crystal  space group  method  remark  ΔEf [eV atom⁻¹]  observed
MoNTa  P4/nmm, No. 129  DFT (PBEsol)  -  -0.91  -
AlC2Cr4Ge  P-6m2, No. 187  DFT-LDA  doubtful: it includes the strain energy of another functional's geometry  -0.18  -
AlB2N4Sc  P-6m2, No. 187  rev-vdW-DF2  -  -0.15  -
NiAs-type PdTe  -  WC  -  -0.38  formation enthalpy = -9 kcal/mol (298 K)
Bi2HfO6Pb  Pmm2, No. 25  MACE-MPA-0 (machine-learned potential)  -  -1.87  -
ordered GeSe0.5Te0.5  Pmn21, No. 31  rev-vdW-DF2  -  -0.14  -
GeSSe  P3m1, No. 156  rev-vdW-DF2  -  -0.23  -
ordered Sn0.2Si0.8C  R3m, No. 160  r2SCAN meta-GGA  -  -0.02  -